DFT results

Calculations on interstitial nitrogen in luzonite-type Ga0.75Al0.25As (chemically ordered alloy) with DD-RSH-CAM yield a shortest N–As bond length, q = +1 of 1.76 Å, a shortest N–As bond length, q = 0 of 1.80 Å and a shortest N–Al bond length, q = -1 of 1.82 Å.